Calculated properties

orthorhombic KLaMnO5Y (Imm2) by PBEsol (remark: doubtful: the cell and its end members may not have kept one structure) → enthalpy of mixing ΔH_mix from the Immm end members KY2MnO5 and KLa2MnO5 10.86 meV/atom
tetragonal Nb6RhW (1 0 0) surface (I4/mmm), t_film = 6.8 Å by r2SCAN → nearest-neighbor distance averaged over all atoms 2.732 angstrom, distance between the top and bottom atomic planes of the slab 4.677 angstrom, minimum interatomic distance 2.631 angstrom
hexagonal N3Nb2Ti (11-20) surface (P-6m2), t_film = 8.7 Å by rev-vdW-DF2 → calculated band gap E_g 0.00 eV
monoclinic Ga3In3SSe5 (Cm), free-standing 2D crystal, 2-layer slab by r2SCAN+D3(BJ) (remark: doubtful) → electron affinity χ 4.15 eV
tetragonal La4SrTe5 (1 0 0) surface (I4/mmm), t_film = 9.1 Å by PBEsol → E_surf 0.78 J/m^2
monoclinic Pb3Se4Sn3Te2 (Cm) by PBEsol → mass density 7.372 g/cm^3, nearest-neighbor distance averaged over all atoms 2.977 angstrom, unit-cell parameter a 43.25 angstrom, unit-cell edge length b 4.345 angstrom, c-axis length 7.540 angstrom, angle between the a and c axes of the conventional cell 99.98 degrees
Ti2Ni3 (Cmcm) by r2SCAN → unit-cell parameter a 13.25 angstrom, unit-cell edge length b 4.433 angstrom, c-axis length 4.295 angstrom
orthorhombic Cd2MgS5Zn2 (0 1 0) surface (Imm2), t_film = 7.9 Å by PBEsol → E_vac − E_VBM 6.07 eV